Calculations on ZnSbO2F [P2_1] with HSE06+D3 yield a formation energy per atom of -1.63 eV atom⁻¹.
Calculations on Fe2MgSc3Si4 [Cm] with r2SCAN yield a ρ_calc of 3.90 g/cm³, a formation energy ΔEcp relative to the most competing phases of 72 meV/atom, a cohesive energy (E_coh) of 4.74 eV atom⁻¹ and a density of states at the Fermi level of 0.47 per eV per atom.
Calculations on Au3NaRb2As2 [R-3m] with r2SCAN+rVV10 yield a bulk modulus B0 of 30 GPa.
Calculations on Sn5Rh6B2 [P-62m] with PBE yield a ρ_calc of 9.47 g/cm³, a formation energy ΔEcp relative to the most competing phases of -20 meV/atom, a cohesive energy (E_coh) of 5.27 eV atom⁻¹ and a density of states at the Fermi level of 0.28 per eV per atom.
Calculations on CdPd2Sc [Fm-3m] with r2SCAN yield a computed bandgap energy of 0.00 eV.
Calculations on Eu2NBr2 [P-3m1] with PBE yield a largest site-resolved magnetic moment of 6.42 μ_B, a μ_0M_s of 1.09 T, an unsigned degree of spin polarisation at EF of 100 % and a magnetic energy difference ΔE = E_other − EFM (lowest-energy other order) of 0.0 meV per magnetic atom.
With the learned potential PET-MAD, at its own relaxed structure and not DFT's, we obtain for Sc16Ge7C6 [P-4] a V0 (MLIP-relaxed structure) of 16.79 Å^3/atom, a MLIP formation energy (MLIP-relaxed structures) of -0.671 eV atom⁻¹ and a machine-learned force field energy above the hull of competing phases at MLFF-optimised geometries of 186 meV/atom.
Calculations on Ag2VO6As [P-1] with r2SCAN yield a formation energy per atom of -1.42 eV atom⁻¹.